RuCl₂(CO)* dissociation to RuCl(CO)* + Cl* on the RuAl(110) surface exposing both Al and Ru
functional: harmonic transition-state theory on rev-vdW-DF2
remark: this method missed its lab check on barriers
log10 k_fwd (s⁻¹) at 200 °C: 10.8
log10 k_fwd (s⁻¹) at 300 °C: 11.1
log10 k_fwd (s⁻¹) at 400 °C: 11.3
log10 k_b (s⁻¹ per site, unit coverages) at 300 °C: 9.6

the reaction Hf(HBr)NBr2* → HfNBr2* + HBr* on Hf/N-terminated HfN(100)
functional: harmonic transition-state theory on RPBE//rev-vdW-DF2
remark: freeing the products takes more than this barrier; a reactant or product has no intact minimum
log10 k_fwd (s⁻¹) at 200 °C: 12.1
log10 k_fwd (s⁻¹) at 300 °C: 12.1
log10 k_fwd (s⁻¹) at 400 °C: 12.2

CH₃OH(ads) → CH₂OH(ads) + H(ads) on Ru(0001) at a F precoverage of 11.8 nm⁻², cell cross-section 1.02 nm^2
functional: harmonic transition-state theory on RPBE//rev-vdW-DF2
remark: the barrier may be too high, as the path starts above the reactants' lowest state
log10 k_fwd (s⁻¹) at 200 °C: -4.1
log10 k_fwd (s⁻¹) at 300 °C: -1.3
log10 k_fwd (s⁻¹) at 400 °C: 0.8

reaction MoO2(acac)2* → MoO2(acac)* + acac* on Mo(110) precovered with 11.4 Si per nm², 1.75 nm² cell, acac: acetylacetonate
functional: harmonic transition-state theory on r²SCAN+rVV10//rev-vdW-DF2
remark: the same calculation in rev-vdW-DF2 missed its lab check on clean surfaces' barriers; the barrier may be too high, as the path starts above the reactants' lowest state; DFT didn't follow the whole path; may be too fast, as any rise to the separated fragments isn't counted
log10 k_fwd (s⁻¹) at 200 °C: 2.0
log10 k_fwd (s⁻¹) at 300 °C: 3.7
log10 k_fwd (s⁻¹) at 400 °C: 5.0
log10 of the fraction of gas-phase collisions with the surface that lead to reaction at 300 °C: 0.0